DFT results

Formula & Space group & Case & Theory & Distance between the Ga-P neighbours that the load stretches most (at 12.5% tensile strain) [Å] & Distance between the Ga-P neighbours that the load stretches most (at 15% tensile strain) [Å] & Distance between the Ga-P neighbours that the load stretches most (at 17.5% tensile strain) [Å] \\
\hline
GaP & F$\bar{4}$3m, #216 & under uniaxial tension along [111], all other stress components relaxed & DFT-r2SCAN & 2.623 & 2.710 & 2.811 \\